DFT results

When spinel CdAl2O4 is calculated with SevenNet-0+D3(BJ) (machine-learned potential), the volume is 10.6 Å³/atom.
When Ru5Pt3 in P-6m2, #187 (+2% isotropic strain within the (0001) plane) is calculated with r2SCAN, the volume is 14.6 Å³/atom.